Relaxed structures from a DFT study of one Cr atom on free-standing pristine monolayer 1H-WSe2, at 6% biaxial tension

They can include metastable forms and reference structures, such as a clean host or a free molecule. Learned potentials proposed many of the starting structures, and made any amorphous part.

A slab (CrSe54W27, net moment 2 μB), relaxed in r2SCAN+rVV10:
82
Lattice="15.7371 9.0858 0 -15.7371 9.0858 0 0 0 17" pbc="T T F"
Se -6.98 4.03 6.215
Se -3.493 4.035 6.222
Se 3.533 4.035 6.222
Se -8.728 7.058 6.214
Se -5.232 7.058 6.215
Se -1.737 7.058 6.219
Se 1.777 7.058 6.219
Se 5.272 7.058 6.215
Se 8.768 7.057 6.214
Se -10.463 10.089 6.219
Se -6.972 10.084 6.208
Se -3.479 10.085 6.209
Se 0.02 10.077 6.214
Se 3.519 10.085 6.208
Se 7.012 10.084 6.208
Se 10.504 10.089 6.219
Se -8.717 13.116 6.216
Se -5.226 13.109 6.208
Se -1.728 13.104 6.216
Se 1.768 13.105 6.216
Se 5.266 13.109 6.208
Se -3.476 16.131 6.219
Se 0.02 16.122 6.222
Se 3.516 16.131 6.219
Se -1.728 0.997 6.279
Se 0.02 4.026 6.279
Se -13.968 10.083 6.279
W -3.52 2.031 7.831
W -5.238 5.043 7.821
W 5.278 5.043 7.821
W -1.771 5.06 7.831
W 1.811 5.06 7.831
W -10.472 8.065 7.817
W -6.977 8.069 7.811
W -3.484 8.075 7.813
W 0.02 8.063 7.817
W 3.524 8.075 7.813
W 7.018 8.069 7.811
W 10.513 8.065 7.817
W -12.177 11.117 7.83
W -8.71 11.093 7.813
W -5.226 11.093 7.808
W -1.731 11.087 7.811
W 1.771 11.087 7.811
W 5.266 11.092 7.808
W 8.75 11.093 7.813
W -6.968 14.121 7.811
W -3.483 14.11 7.813
W 0.02 14.107 7.822
W 3.523 14.11 7.813
W 7.008 14.121 7.811
W -1.728 17.1 7.831
W 1.769 17.1 7.831
W 0.02 2.007 7.879
Se -3.507 4.043 9.431
Se 3.547 4.043 9.431
Se 0.02 4.124 9.438
Se -8.723 7.055 9.41
Se -5.235 7.066 9.413
Se -1.744 7.082 9.419
Se 1.784 7.082 9.419
Se 5.276 7.066 9.413
Se 8.764 7.055 9.41
Se -13.882 10.033 9.437
Se 13.924 10.034 9.437
Se -10.44 10.083 9.419
Se -6.967 10.084 9.412
Se -3.481 10.089 9.412
Se 0.02 10.082 9.41
Se 3.522 10.089 9.412
Se 7.007 10.084 9.411
Se 10.48 10.083 9.419
Se -8.708 13.114 9.413
Se -5.228 13.105 9.412
Se -1.734 13.097 9.413
Se 1.774 13.097 9.413
Se 5.268 13.105 9.412
Se 8.748 13.114 9.413
Se -3.493 16.113 9.419
Se 0.02 16.106 9.431
Se 3.533 16.113 9.419
Cr 0.022 2.006 10.792

A slab (CrSe54W27), relaxed in r2SCAN+rVV10:
82
Lattice="15.7371 9.0858 0 -15.7371 9.0858 0 0 0 17" pbc="T T F"
Se 0.007 4.24 6.816
Se -12.059 6.971 6.81
Se 12.038 6.95 6.81
Se 1.765 1.018 6.946
Se -6.963 4.021 6.9
Se -3.48 4.044 6.902
Se 6.963 4.021 6.9
Se 3.487 4.061 6.902
Se -8.678 7.04 6.892
Se 8.674 7.041 6.896
Se -5.22 7.063 6.894
Se -1.752 7.124 6.898
Se 1.758 7.136 6.895
Se 5.222 7.073 6.894
Se -10.477 10.077 6.901
Se -7 10.072 6.893
Se -3.507 10.106 6.893
Se 0 10.131 6.901
Se 3.507 10.119 6.894
Se 6.999 10.082 6.893
Se 10.483 10.076 6.902
Se 13.979 10.056 6.936
Se -5.303 13.077 6.896
Se -1.77 13.125 6.901
Se 1.762 13.135 6.899
Se 5.294 13.093 6.896
Se -0.035 16.161 6.937
W 3.533 2.041 8.5
W 0.036 2.408 8.506
W -8.701 5.028 8.499
W -5.218 5.05 8.5
W 8.698 5.022 8.5
W -1.73 5.112 8.502
W 1.737 5.131 8.502
W 5.225 5.06 8.501
W -13.637 7.914 8.493
W 13.625 7.866 8.5
W -10.426 8.025 8.498
W 10.424 8.024 8.5
W -6.961 8.061 8.5
W -3.498 8.103 8.501
W 0.004 8.123 8.501
W 3.501 8.113 8.501
W 6.959 8.071 8.5
Cr 15.717 9.077 8.499
W -8.743 11.082 8.5
W -5.269 11.077 8.5
W -1.767 11.118 8.501
W 1.764 11.128 8.5
W 5.268 11.091 8.5
W 8.745 11.083 8.5
W 12.215 11.114 8.501
W -3.576 14.101 8.5
W -0.004 14.107 8.499
W 3.562 14.118 8.498
Se 1.758 1.025 10.053
Se -6.964 4.021 10.099
Se -3.481 4.044 10.1
Se 6.963 4.02 10.101
Se 3.488 4.061 10.1
Se -8.68 7.041 10.106
Se 8.674 7.041 10.104
Se -5.221 7.063 10.106
Se -1.752 7.125 10.104
Se 1.758 7.137 10.108
Se 5.223 7.074 10.107
Se -10.478 10.076 10.098
Se -7.001 10.072 10.107
Se -3.507 10.107 10.108
Se 0 10.132 10.1
Se 3.507 10.12 10.106
Se 6.999 10.082 10.107
Se 10.482 10.077 10.099
Se 13.978 10.061 10.063
Se -5.303 13.077 10.104
Se -1.77 13.127 10.098
Se 1.762 13.137 10.098
Se 5.293 13.094 10.102
Se -0.039 16.165 10.062
Se 0.007 4.245 10.19
Se 12.038 6.95 10.19
Se -12.064 6.974 10.183

A slab (CrSe54W27), relaxed in r2SCAN+rVV10:
82
Lattice="15.7371 9.0858 0 -15.7371 9.0858 0 0 0 17" pbc="T T F"
Se -0.002 4.271 6.81
Se -3.668 16.045 6.817
Se 3.67 16.041 6.811
Se -1.72 1.039 6.935
Se 1.722 1.037 6.936
Se 6.962 4.019 6.902
Se -3.486 4.055 6.902
Se 3.484 4.055 6.902
Se -8.693 7.04 6.897
Se 8.691 7.04 6.898
Se -5.233 7.069 6.893
Se -1.762 7.139 6.897
Se 1.76 7.139 6.897
Se 5.23 7.068 6.894
Se -10.496 10.078 6.901
Se -7.012 10.074 6.895
Se -3.516 10.111 6.894
Se -0.001 10.13 6.9
Se 3.513 10.111 6.894
Se 7.009 10.073 6.895
Se 10.494 10.076 6.902
Se -5.302 13.08 6.895
Se -1.774 13.119 6.902
Se 1.771 13.119 6.901
Se 5.3 13.079 6.893
Se 8.773 13.105 6.9
Se 0.002 16.133 6.947
Cr 0 0.021 8.498
W -3.519 2.035 8.5
W 3.515 2.035 8.5
W -0.001 2.438 8.499
W -5.226 5.057 8.5
W -1.738 5.131 8.5
W 1.736 5.131 8.5
W 5.224 5.057 8.501
W -10.446 8.026 8.499
W 10.444 8.026 8.502
W -6.972 8.063 8.5
W -3.511 8.109 8.501
W -0.001 8.127 8.501
W 3.509 8.109 8.501
W 6.97 8.062 8.501
W -8.757 11.079 8.501
W -5.277 11.083 8.501
W -1.77 11.115 8.501
W 1.768 11.115 8.501
W 5.275 11.082 8.501
W 8.754 11.079 8.5
W -7.034 14.105 8.501
W -3.577 14.1 8.502
W -0.001 14.089 8.5
W 3.574 14.1 8.499
W 7.032 14.105 8.5
W -2.066 16.935 8.506
W 2.064 16.934 8.494
Se -1.725 1.037 10.062
Se 1.716 1.038 10.064
Se -6.964 4.019 10.1
Se 6.962 4.019 10.101
Se -3.486 4.054 10.099
Se 3.483 4.054 10.099
Se -8.694 7.04 10.103
Se 8.691 7.04 10.104
Se -5.233 7.068 10.108
Se -1.762 7.138 10.105
Se 1.759 7.138 10.105
Se 5.23 7.069 10.108
Se -10.498 10.076 10.099
Se -7.012 10.074 10.107
Se -3.516 10.111 10.108
Se -0.001 10.13 10.101
Se 3.513 10.111 10.107
Se 7.009 10.074 10.106
Se 10.494 10.077 10.1
Se -5.302 13.08 10.108
Se -1.774 13.119 10.1
Se 1.771 13.12 10.099
Se 5.299 13.08 10.106
Se -0.002 16.134 10.052
Se -0.001 4.27 10.189
Se -3.672 16.042 10.19
Se 3.666 16.044 10.184

A slab (CrSe54W27, net moment 4 μB), relaxed in r2SCAN+rVV10:
82
Lattice="15.7371 9.0858 0 -15.7371 9.0858 0 0 0 17" pbc="T T F"
Se 1.746 1.009 6.226
Se -3.526 4.04 6.183
Se -0.014 4.025 6.194
Se 3.497 4.041 6.182
Se 6.99 4.037 6.18
Se -8.762 7.064 6.181
Se -5.266 7.063 6.176
Se -1.765 7.052 6.181
Se 1.737 7.053 6.181
Se 5.237 7.064 6.176
Se 8.732 7.065 6.181
Se 12.23 7.062 6.199
Se -10.49 10.094 6.181
Se -7.003 10.091 6.176
Se -3.513 10.079 6.176
Se -0.014 10.076 6.179
Se 3.484 10.081 6.177
Se 6.974 10.091 6.178
Se 10.461 10.094 6.183
Se 13.962 10.095 6.227
Se -5.254 13.118 6.182
Se -1.765 13.097 6.18
Se 1.736 13.097 6.181
Se 5.224 13.118 6.183
Se 8.718 13.123 6.181
Se -0.015 16.128 6.227
Se 3.476 16.148 6.2
W -0.015 2.033 7.808
W 3.531 2.039 7.786
W -1.769 5.041 7.786
W 1.74 5.042 7.785
W 8.735 5.045 7.779
W -5.273 5.052 7.781
W 5.245 5.054 7.78
W -10.499 8.074 7.787
W -7.009 8.073 7.777
W -3.517 8.064 7.776
W -0.014 8.062 7.778
W 3.487 8.065 7.777
W 6.98 8.074 7.778
W 10.47 8.074 7.787
W 13.959 8.059 7.81
W -8.742 11.103 7.779
W -5.257 11.095 7.776
W -1.766 11.079 7.779
W 1.736 11.08 7.78
W 5.227 11.095 7.778
W 8.714 11.103 7.781
W 12.178 11.124 7.787
W -3.507 14.116 7.786
W -0.015 14.066 7.787
W 3.478 14.117 7.788
W 6.974 14.131 7.78
W 1.748 17.146 7.811
Se 1.787 1.036 9.395
Se 6.991 4.038 9.378
Se -3.534 4.055 9.383
Se -0.014 4.053 9.393
Se 3.505 4.055 9.381
Se 12.206 7.047 9.392
Se -8.753 7.062 9.38
Se -5.266 7.067 9.378
Se -1.767 7.061 9.378
Se 1.738 7.061 9.378
Se 5.237 7.067 9.379
Se 8.724 7.062 9.38
Se -10.473 10.095 9.383
Se -7 10.091 9.377
Se -3.516 10.078 9.377
Se -0.015 10.074 9.378
Se 3.486 10.078 9.378
Se 6.97 10.091 9.379
Se 10.445 10.094 9.385
Se 13.923 10.12 9.396
Se -5.259 13.111 9.378
Se -1.773 13.082 9.384
Se 1.743 13.083 9.385
Se 5.23 13.111 9.38
Se 8.717 13.124 9.379
Se -0.016 16.079 9.396
Se 3.501 16.135 9.392
Cr -0.01 18.162 10.824
